Computed values

trigonal lithium hexafluorohafnate (space group P-31m, No. 162), neutral point defect Va_F, calculated in a cell of 27 atoms by HSE06 → mean outward shift of the defect site's first shell of neighbours 0.064 Å, largest shift of a host atom 0.094 Å
hexagonal Ga1 N3 Y4 (space group P6_3/mmc, No. 194), neutral point defect Ga_Y (6-fold site), calculated in a cell of 48 atoms by r2SCAN → mean outward shift of the defect site's first shell of neighbours -0.001 Å, largest shift of a host atom 0.137 Å
orthorhombic C1 Ge3 Si4 (space group Pmm2, No. 25), neutral point defect Va_Si (next to 4 Ge), calculated in a cell of 32 atoms by r2SCAN → mean outward shift of the defect site's first shell of neighbours -0.301 Å, largest shift of a host atom 0.416 Å
orthorhombic Ge3 Nb2 Si5 W2 (space group Pmm2, No. 25), neutral point defect Va_Ge (site 3 of 3), calculated in a cell of 24 atoms by r2SCAN → mean outward shift of the defect site's first shell of neighbours -0.015 Å, largest shift of a host atom 0.109 Å
tetragonal Cd3 Mg3 S8 Zn2 (space group P-4, No. 81), neutral point defect Va_Zn (site 1 of 2), calculated in a cell of 32 atoms by r2SCAN (remark: doubtful: the cell, or its vacuum, may be too small for this result) → mean outward shift of the defect site's first shell of neighbours 0.202 Å, largest shift of a host atom 0.206 Å
monoclinic ordered GaP0.625Sb0.375 (space group Pm, No. 6), neutral point defect Va_Ga (site 5 of 8), calculated in a cell of 32 atoms by r2SCAN → mean outward shift of the defect site's first shell of neighbours -0.158 Å, largest shift of a host atom 0.397 Å
tetragonal Bi1 Br1 Sr4 Te2 (space group I4/mmm, No. 139), neutral point defect Va_Br, calculated in a cell of 32 atoms by r2SCAN → mean outward shift of the defect site's first shell of neighbours 0.010 Å, largest shift of a host atom 0.015 Å
tetragonal Bi1 Ge5 La8 (space group I-4, No. 82), neutral point defect Va_La (10-fold site), calculated in a cell of 28 atoms by r2SCAN → mean outward shift of the defect site's first shell of neighbours -0.012 Å, largest shift of a host atom 0.434 Å
Ga5N2As3 (space group C2), neutral N vacancy, 30-atom cell by r2SCAN → mean outward shift of the defect site's first shell of neighbours -0.042 Å, largest shift of a host atom 0.374 Å
cubic Ag1 In3 (space group Pm-3m, No. 221), neutral point defect Va_In (10-fold site), calculated in a cell of 24 atoms by r2SCAN → mean outward shift of the defect site's first shell of neighbours -0.324 Å, largest shift of a host atom 2.643 Å
monoclinic C8 Si5 W3 (space group Pm, No. 6), neutral point defect Va_W (site 1 of 3), calculated in a cell of 64 atoms by r2SCAN → mean outward shift of the defect site's first shell of neighbours 0.160 Å, largest shift of a host atom 0.299 Å
tetragonal Cr1 N4 Ti2 Zr1 (space group P4/mmm, No. 123), neutral point defect Va_Zr, calculated in a cell of 32 atoms by r2SCAN → mean outward shift of the defect site's first shell of neighbours -0.010 Å, largest shift of a host atom 0.142 Å
tetragonal As1 Sc2 Se1 (space group P4/mmm, No. 123), neutral point defect Se_Sc (next to 4 As and 2 Se), calculated in a cell of 32 atoms by r2SCAN → mean outward shift of the defect site's first shell of neighbours 0.002 Å, largest shift of a host atom 0.188 Å
monoclinic Cd1 Ge1 O4 Zn1 (space group Cm, No. 8), neutral point defect Va_Cd (5-fold site), calculated in a cell of 28 atoms by r2SCAN → mean outward shift of the defect site's first shell of neighbours 0.148 Å, largest shift of a host atom 0.531 Å
CaScCuS2Te (space group Cmcm), neutral Sc vacancy, 36-atom cell by r2SCAN → mean outward shift of the defect site's first shell of neighbours 0.219 Å, largest shift of a host atom 0.385 Å
monoclinic Co2 Ni3 Pd3 (space group Cm, No. 8), neutral point defect Ni_Pd (next to 4 Co, 5 Ni and 3 Pd), calculated in a cell of 24 atoms by r2SCAN → mean outward shift of the defect site's first shell of neighbours -0.047 Å, largest shift of a host atom 0.087 Å
orthorhombic Se2 Te1 Zn3 (space group C222, No. 21), neutral point defect Va_Zn (next to 3 Se and 1 Te), calculated in a cell of 24 atoms by r2SCAN → mean outward shift of the defect site's first shell of neighbours -0.092 Å, largest shift of a host atom 0.238 Å
tetragonal Mg1 Pd2 Y1 (space group P4/mmm, No. 123), neutral point defect Va_Mg, calculated in a cell of 32 atoms by r2SCAN → mean outward shift of the defect site's first shell of neighbours 0.047 Å, largest shift of a host atom 0.211 Å
monoclinic Mo2 Nb1 Se8 W1 (space group Cm, No. 8), neutral point defect Se_Mo (site 2 of 2), calculated in a cell of 24 atoms by r2SCAN+rVV10 → mean outward shift of the defect site's first shell of neighbours 0.108 Å, largest shift of a host atom 0.185 Å
Ca2OsInO6 (space group P21/c), neutral Ca vacancy, 40-atom cell by r2SCAN (remark: not the ground state) → mean outward shift of the defect site's first shell of neighbours 0.137 Å, largest shift of a host atom 0.194 Å
tetragonal Ir1 Mg1 Pt1 Sc1 (space group P4mm, No. 99), neutral point defect Va_Ir, calculated in a cell of 32 atoms by r2SCAN → mean outward shift of the defect site's first shell of neighbours -0.020 Å, largest shift of a host atom 0.079 Å
tetragonal Sc2 Y1 Zn1 (space group P4mm, No. 99), neutral point defect Va_Zn, calculated in a cell of 32 atoms by r2SCAN → mean outward shift of the defect site's first shell of neighbours -0.014 Å, largest shift of a host atom 0.089 Å
rhombohedral As1 La2 Te1 (space group R-3m, No. 166), neutral point defect Te_As, calculated in a cell of 28 atoms by r2SCAN → mean outward shift of the defect site's first shell of neighbours 0.145 Å, largest shift of a host atom 0.150 Å
trigonal Cs1 Fe1 Mo2 O8 (space group P-3, No. 147), neutral point defect Fe_Mo, calculated in a cell of 36 atoms by r2SCAN (remark: not the ground state) → mean outward shift of the defect site's first shell of neighbours -0.116 Å, largest shift of a host atom 0.220 Å
Co3Pd2CuSe8 (space group R3m), neutral Cu-on-Pd antisite (4-fold site), 28-atom cell by PBEsol → mean outward shift of the defect site's first shell of neighbours -0.043 Å, largest shift of a host atom 0.049 Å
orthorhombic P1 Ru1 Sb1 (space group Pmn2_1, No. 31), neutral point defect Va_Ru, calculated in a cell of 24 atoms by r2SCAN → mean outward shift of the defect site's first shell of neighbours -0.038 Å, largest shift of a host atom 0.153 Å
Zr4NbN5 (space group R-3m), neutral Zr vacancy (site 1 of 2), 30-atom cell by r2SCAN → mean outward shift of the defect site's first shell of neighbours 0.087 Å, largest shift of a host atom 0.224 Å
hexagonal Ag4 Mg6 Y1 (space group P-6m2, No. 187), neutral point defect Va_Mg (13-fold site), calculated in a cell of 33 atoms by r2SCAN → mean outward shift of the defect site's first shell of neighbours -0.071 Å, largest shift of a host atom 0.316 Å
triclinic Na1 P2 S6 Y1 (space group P-1, No. 2), neutral point defect Va_S (site 3 of 6), calculated in a cell of 40 atoms by HSE06 → mean outward shift of the defect site's first shell of neighbours -0.291 Å, largest shift of a host atom 0.333 Å
trigonal Cd3 Hg2 S8 Zn3 (space group P3m1, No. 156), neutral point defect Zn_Hg (site 2 of 2), calculated in a cell of 48 atoms by PBEsol → mean outward shift of the defect site's first shell of neighbours -0.182 Å, largest shift of a host atom 0.203 Å
monoclinic Al1 As4 Ga6 Sb3 (space group Cm, No. 8), neutral point defect Va_Sb (site 3 of 3), calculated in a cell of 42 atoms by PBEsol → mean outward shift of the defect site's first shell of neighbours -0.360 Å, largest shift of a host atom 0.582 Å
monoclinic Ag2 Sb1 Sn1 Te4 (space group P2/m, No. 10), neutral point defect Va_Sn, calculated in a cell of 32 atoms by r2SCAN → mean outward shift of the defect site's first shell of neighbours 0.081 Å, largest shift of a host atom 0.185 Å